MnCuYTe3 in Cmcm was studied in rVV10, where its magnetization M equals 0.80 μB/atom. α-Sr2CrO4 in I4/mmm was studied in r2SCAN+rVV10, where its magnetization M equals 0.29 μB/atom. MnNiF6 in R-3 was studied in r2SCAN, where its magnetization M equals 0.62 μB/atom. Measurements on it find a saturation moment per atom of 0.569 μB (LiSbF6 type, 4.2 K, magnetization vs 1/H). Within BEEF-vdW, the (11-20) facet of AlInCr4C2 in P-6m2 (film 7.2 angstroms in thickness) (remark: doubtful) is found to have a magnetization M of 0.47 μB/atom. Cu3PtCo in Cm was studied in r2SCAN+rVV10, where its magnetization M equals 0.37 μB/atom. A two-dimensional crystal of CrSCl in P3m1 (3-layer) was studied in HSE06, where its magnetization M equals 1.00 μB/atom. Within PBEsol+SOC, the (010) facet of FeNbP in Pnma (film 3.6 angstroms in thickness) is found to have a magnetization M of 0.28 μB/atom. Within r2SCAN+SOC, the (111) surface of K2VBr6 in Fm-3m (5.9 Å film) is found to have a magnetization M of 0.11 μB/atom. NiMg3O4 in Cmmm was studied in r2SCANh, where its magnetization M equals 0.25 μB/atom. Within HSE06, Hg5Mn2 in P4/mbm is found to have a magnetization M of 1.26 μB/atom. Pt2NiCo8 in Cm was studied in HSE06 (remark: doubtful: the cells may be in different spin or electronic states, so their differences needn't come from the stated change), where its magnetization M equals 1.61 μB/atom. Within HSE06, the (100) facet of NiCo5Ir in I4mm (film 3.8 angstroms in thickness) is found to have a magnetization M of 1.60 μB/atom. Within r2SCAN+SOC, the (001) surface of Fe3Co2 in I4/mmm (7.0 Å film) is found to have a magnetization M of 2.64 μB/atom. Within PBEsol, the (001) facet of wolframite-type VFeO4 (film 9.5 angstroms in thickness) (remark: not the ground state) is found to have a magnetization M of 0.83 μB/atom. CuEuOSe in P4/nmm was studied in BEEF-vdW, where its magnetization M equals 1.54 μB/atom. The (11-20) facet of CoAuO2 in R-3m (film 12.9 angstroms in thickness) was studied in HSE06, where its magnetization M equals 0.22 μB/atom.